1. CHCHCHCHC/Ru(0001) adsorption system: optB88-vdW//rev-vdW-DF2 (remark: the same calculation in rev-vdW-DF2 missed its lab check) formation energy (against CH4(g) and H2(g)) 3.80 eV
2. Al(CH3)3I adsorbed on Mo(111): r2SCAN+rVV10//rev-vdW-DF2 (remark: the same calculation in rev-vdW-DF2 missed its lab check) formation energy (against Al(s), CH4(g), HI(g) and H2(g)) -1.94 eV
3. CH3C(CH2)CH2 adsorbed on N-terminated ε-TaN(10-11): rev-vdW-DF2 (remark: this method missed its lab check) formation energy (against CH4(g) and H2(g)) 1.70 eV
4. Cu(CF3C(O)CC(CF3)O)(cod) adsorbed on Al-terminated θ-CuAl2(001), cod: 1,5-cyclooctadiene: optB88-vdW//rev-vdW-DF2 (remark: the same calculation in rev-vdW-DF2 missed its lab check; some starts fell apart, so it may be short-lived) formation energy (against Cu(s), CH4(g), H2O(g), HF(g) and H2(g)) 14.40 eV
5. Rh(acac) adsorbed on Rh(111), acac: acetylacetonate: optB88-vdW//rev-vdW-DF2 (remark: the same calculation in rev-vdW-DF2 missed its lab check) formation energy (against Rh(s), CH4(g), H2O(g) and H2(g)) 5.25 eV
6. IrF adsorbed on Ir(111) precovered with 3.9 C per nm², 1.03 nm² cell: RPBE//rev-vdW-DF2 (remark: the same calculation in rev-vdW-DF2 missed its lab check on clean surfaces; the search may have missed a lower arrangement of the layer) formation energy (against Ir(s), HF(g) and H2(g)) 0.60 eV, change in adsorption energy from the clean surface (positive if weaker) -0.10 eV
7. monovacancy on the (111) surface of bcc tungsten, unreconstructed surface: r2SCAN (remark: not checked against measurements; this ideal face wouldn't be stable in equilibrium) formation energy (against the bulk) 0.76 eV
8. N_O in low-density a-InGaZnO₄ (5.24 g/cm³), O site, d(O–Zn) = 2.02, 2.04 Å and d(O–In) = 2.22, 2.23 Å in the defect-free cell, E_F = E_CBM, chemical potentials from ½N₂ and ½O₂: r2SCAN (remark: a learned potential made the glass; not checked against measurements, and a related check on crystals missed; one site in one model) formation energy (charge -1) 3.82 eV
9. Ti(NH)F₂* on N/Ti-terminated TiN(100): r2SCAN+rVV10//rev-vdW-DF2 (remark: the same calculation in rev-vdW-DF2 missed its lab check) formation energy (against Ti(s), HF(g), NH3(g) and H2(g)) -5.28 eV